Calculated properties

crystal & system & functional & remark & result \\
\hline
bare W(110) & tetrakis(dimethylamido)hafnium adsorbed on a full inhibitor layer of C6H6 (bound by C6H6 → C6H5* + ½ H2; 2.7 per nm²), less one molecule per cell,, 1.48 nm² cell & transition-state theory on rev-vdW-DF2//r2SCAN+rVV10 & not checked against measurements; with estimated vibrations & lg(k$_{des}$/s⁻¹), molecular desorption, T = 150 °C 12.0 \\
a shorted capacitor of polar (Pca21) Hf0.5Zr0.5O2 (001) between Si-ended MoSi2(001) electrodes & 8 cation planes thick, ordered alloy, tetragonal MoSi2 strained to fit the film, abrupt single-domain model, polarization counted from cubic fluorite, polarized from bottom to top, with one O vacancy in the outermost layer at the top interface, one per 53 Å², neutral cell & RPBE on r2SCAN+rVV10 geometries & not checked against measurements & energy of vacancy formation (uncorrected, O$_{2}$ reservoir at 0 K) 3.94 eV \\
aqueous half-reaction [Au(C2O4)(OH)(H2O)] + 2 e⁻ ⇌ [Au(C2O4)(OH)]²⁻ + H2O & ligand, in any protonation state: oxalate & ωB97M-V/SMD//B3LYP-D4 with no outer waters and a literature proton hydration energy & this method missed its lab check; the method's mean absolute error on like measurements is 0.49 V & standard redox potential (vs. SHE) 1.12 V \\
Si(111) with one H on each top Si atom & etch step (*Si)2SiF2 + HF(g) → (*Si)SiF3 + *SiH (HF breaking the Si-Si back bond; once the site has reacted with 1 HF), periodic surface cell, 1.15 nm² in area & transition-state theory on HSE06-D3(BJ)//r2SCAN+rVV10 & r2SCAN+rVV10 missed its lab check on barriers & log10 of the gas-surface reaction rate per open site in s⁻¹ at 1 Torr and 25 °C, gas phase as the initial state -15.9; log10 of the gas-surface reaction rate per open site in s⁻¹ at 1 Torr and 250 °C, gas phase as the initial state -8.0; log10 of the gas-surface reaction rate per open site in s⁻¹ at 1 Torr and 600 °C, gas phase as the initial state -3.7; lg(k/s⁻¹) at 25 °C, reactant already adsorbed -10.3; lg(k/s⁻¹) at 250 °C, reactant already adsorbed -1.0 \\
2H-MoS$_{2}$ (space group P63/mmc) doped with 2.3×10²¹ cm⁻³ arsenic occupying 6.25% of the sulfur sites & layered bulk, neutral dopants in a periodic supercell, undoped r2SCAN+rVV10 lattice parameters, without SOC & HSE06 on r2SCAN+rVV10 geometries & this method missed its lab check & optical m* (undoped host, RBA, same hole density p) 0.880 m_0; unscreened plasma energy of the undoped host in the rigid-band approximation at the same hole concentration 1.90 eV \\
amorphous In-Zn oxide (In:Zn = 1:1) & O atom (bonded to 3 In and 1 Zn; 3.72 Å from the defect) at interstitial H (charge +1; as a hydroxyl; nearest metals Zn at 2.5 Å, In at 2.6 Å, In at 2.6 Å, Zn at 2.6 Å and Zn at 2.9 Å) & HSE06 on r2SCAN geometries & such values missed their lab check; a learned potential made the glass; includes a lasting rearrangement of the glass & ¹⁷O NMR quadrupolar coupling parameter C_Q 2.28 MHz \\
Pt(001)/P4mm-PbTiO$_{3}$(001)/Pt(001) junction in short circuit & 16 cation planes thick, ending in TiO2 below and PbO above, fcc Pt strained to fit the film, abrupt single-domain model, at the bottom electrode & r2SCAN+rVV10 & this method missed its lab check; a band edge is near the Fermi level in r2SCAN+rVV10, so carriers may spill into the film; includes any change in the interface's bonding & electron barrier with polarization pointing away from the electrode minus that with it pointing toward the electrode 0.91 eV; Φ$_{n}$(P away from electrode) − Φ$_{n}$(P toward electrode), scaled to a thick film 1.02 eV; λ$_{eff}$ of the electrode/film interface 0.049 Å \\
adsorbed SiI on the Si-terminated (011) facet of IrSi (axes chosen so that b < a < c) & - & rev-vdW-DF2 & this method missed its lab check; an adsorbate has partly split; some starts fell apart, so it may be short-lived & formation energy referenced to gas-phase SiH$_{4}$, HI and H$_{2}$ -1.99 eV \\